Calculated properties

Q: What does optB88-vdW//rev-vdW-DF2 give for SiH2CH3 adsorbed on Ru(0001) (remark: the same calculation in rev-vdW-DF2 missed its lab check; a bond is so stretched that an adsorbate may be little more than its pieces)?
A: The ΔE_form with CH4, SiH4 and H2 gases as the energy reference is -2.31 eV.

Task: estimate the rev-vdW-DF2 result for the CH3O adsorbate on the Al/Co-terminated CoAl(110) facet (remark: this method missed its lab check).
Answer: ΔE_form with CH4, H2O and H2 gases as the energy reference 0.02 eV

Q: What does DD-PBE0 give for F_O in amorphous Ga-Zn oxide (Ga:Zn = 2:1) (O position with first-shell Ga at 1.84, 1.86, 1.87 Å in the undefected host, EF at the CB minimum, (1/2)F2 and (1/2)O2 as energy references) (remark: a learned potential made the glass; not checked against measurements; one site in one model)?
A: The formation energy in charge state +1 is 1.19 eV.

Task: estimate the DD-PBE0 result for a single N-for-O substitution in a low-density model of amorphous InGaZnO4 at 4.75 g/cm³ (O site, original bond lengths 1.82 Å (Ga), 2.07 Å (In), 2.17 Å (In), Fermi energy at the CBM, relative to ½N2 and ½O2) (remark: a learned potential made the glass; not checked against measurements, and a related check on crystals missed; one site in one model).
Answer: formation energy in charge state +1 7.17 eV and formation energy in charge state -1 3.75 eV

Q: What does RPBE give for an adsorbed molybdenum atom on the (211) facet of bcc molybdenum (bulk-truncated surface) (remark: not checked against measurements)?
A: The E_form vs. bulk is 0.92 eV.

Task: estimate the r2SCAN result for an O vacancy in amorphous Ga-Zn oxide (Ga:Zn = 5:1) (mean over sites, Fermi level at the conduction band minimum, against ½O2) (remark: a learned potential made the glass; not checked against measurements).
Answer: formation energy in charge state +2 4.47 eV and formation energy in charge state 0 3.98 eV

Q: What does r2SCAN give for interstitial F in amorphous In-Ga-Zn oxide (In:Ga:Zn = 2:2:1) (at a site where it rests at charge -1 as a fluoride ion, with F bonded to Ga at 2.15 Å, Ga at 2.25 Å, In at 2.27 Å, Fermi level at the conduction band minimum, against ½F2) (remark: a learned potential made the glass; not checked against measurements; one site in one model)?
A: The formation energy in charge state -1 is -2.86 eV.

Q: What does r2SCAN give for interstitial chlorine in amorphous indium gallium zinc oxide (In:Ga:Zn = 5:1:6) (at a site where it rests at charge -1 as a chloride ion, with Cl bonded to Zn at 2.44 Å, Zn at 2.49 Å, In at 2.63 Å, In at 2.68 Å, Fermi level at the conduction band minimum, against ½Cl2) (remark: a learned potential made the glass; not checked against measurements; one site in one model)?
A: The formation energy in charge state -1 is 0.24 eV.

Q: What does RPBE//rev-vdW-DF2 give for CHCHCHCHCH/Cu(111) (remark: the same calculation in rev-vdW-DF2 missed its lab check)?
A: The formation energy referenced to gas-phase CH4 and H2 is 8.57 eV.

Task: estimate the r2SCAN+rVV10//rev-vdW-DF2 result for acac adsorbed on Al/Ni-terminated NiAl(110) (acac: acetylacetonate) (remark: the same calculation in rev-vdW-DF2 missed its lab check).
Answer: ΔE_form with CH4, H2O and H2 gases as the energy reference 4.61 eV

Task: estimate the rev-vdW-DF2 result for Co(cyclo[C(CHCH3)CHCHCHCH])/Co(0001) (remark: this method missed its lab check).
Answer: formation energy, ΔE_form, using solid Co, CH4 gas and H2 gas as references 6.79 eV

Q: What does r2SCAN+rVV10//rev-vdW-DF2 give for the H adatom on Cl-precovered, Si-terminated CoSi2(111) (8.1 Cl/nm²) (1.12 nm² surface supercell) (remark: the same calculation in rev-vdW-DF2 missed its lab check on clean surfaces; the surface itself rearranges)?
A: The energy of formation from H2(g) is -0.34 eV and the ΔΔE_ads vs. clean surface (positive = weaker binding) is 0.16 eV.

Task: estimate the HISS result for N_O in amorphous In-Ga oxide (In:Ga = 1:1) (O site, original bond lengths 1.83 Å (Ga), 2.11 Å (In), 2.16 Å (In), Fermi energy at the CBM, relative to ½N2 and ½O2) (remark: a learned potential made the glass; not checked against measurements, and a related check on crystals missed; a single hole may be bound too weakly; one site in one model).
Answer: formation energy in charge state 0 4.65 eV

Q: What does r2SCAN give for a neutral Al vacancy in Ta2AlC [P63/mmc] (remark: not checked against measurements)?
A: The E_f (bulk Al reference) is 2.94 eV.

Q: What does optB88-vdW//rev-vdW-DF2 give for Co(CH2CHCH)(CO)3 on the Co/Si-terminated (100) surface of CoSi at an initial CO coverage of 3.8 nm⁻² (1.56 nm² surface supercell) (remark: the same calculation in rev-vdW-DF2 missed its lab check on clean surfaces)?
A: The ΔE_form (ref. Co(s), CH4(g), H2O(g), H2(g)) is 6.61 eV and the ΔΔE_ads vs. clean surface (positive = weaker binding) is -0.16 eV.

Task: estimate the r2SCAN+rVV10//rev-vdW-DF2 result for an adsorbed H atom on Si-terminated tetragonal MoSi2(112) in the presence of preadsorbed O (14.5 atoms nm⁻²) (1.24 nm² surface supercell) (remark: the same calculation in rev-vdW-DF2 missed its lab check on clean surfaces; the surface itself rearranges; the layer has a lower arrangement that the search missed; may include a further rebuilding of the surface).
Answer: energy of formation from H2(g) -0.57 eV and ΔΔE_ads vs. clean surface (positive = weaker binding) 0.05 eV

Q: What does r2SCAN+rVV10//rev-vdW-DF2 give for atomic O adsorbed on Si-terminated C49-TiSi2(021) (axes a < c < b) (remark: the same calculation in rev-vdW-DF2 missed its lab check)?
A: The formation energy referenced to gas-phase H2O and H2 is -1.28 eV.

Q: What does r2SCAN give for N on O's site in amorphous Ga2O3 (at an O site originally bonded to Ga at 1.82 Å, Ga at 1.87 Å, Ga at 2.16 Å, Fermi level at the conduction band minimum, against ½N2 and ½O2) (remark: a learned potential made the glass; not checked against measurements, and a related check on crystals missed; a single hole may be bound too weakly; one site in one model)?
A: The formation energy in charge state 0 is 4.56 eV.

Q: What does RPBE//rev-vdW-DF2 give for P2 adsorbed on Si-terminated PtSi(011) (axes b < a < c) (remark: the same calculation in rev-vdW-DF2 missed its lab check)?
A: The formation energy referenced to gas-phase PH3 and H2 is -0.44 eV.

Q: What does rev-vdW-DF2 give for CH3C(CH3)OH/Ni(111) (remark: this method missed its lab check)?
A: The ΔE_form with CH4, H2O and H2 gases as the energy reference is 2.08 eV.

Task: estimate the RPBE//rev-vdW-DF2 result for Ir(cyclo[CCHCHCHCH])(CO)2 adsorbed on Ir(111) (remark: the same calculation in rev-vdW-DF2 missed its lab check).
Answer: ΔE_form (ref. Ir(s), CH4(g), H2O(g), H2(g)) 9.40 eV

Task: estimate the rev-vdW-DF2 result for Nb(CH3O)3 adsorbed on Si-terminated NbSi2(10-12) (remark: this method missed its lab check).
Answer: ΔE_form (ref. Nb(s), CH4(g), H2O(g), H2(g)) -0.36 eV

Q: What does RPBE//rev-vdW-DF2 give for W(CH3)2/W(110) (remark: the same calculation in rev-vdW-DF2 missed its lab check)?
A: The formation energy, ΔE_form, using solid W, CH4 gas and H2 gas as references is 1.64 eV.

Q: What does HSE06 give for the O-site Cl dopant in amorphous InGaZnO (In/Ga/Zn = 1/2/1) (host O site (original neighbors: Ga 1.85 Å, Zn 1.94 Å, In 2.27 Å), Fermi level: CBM, references: 1/2 Cl2, 1/2 O2) (remark: a learned potential made the glass; not checked against measurements; one site in one model)?
A: The formation energy in charge state +1 is 1.24 eV and the formation energy in charge state -1 is 2.62 eV.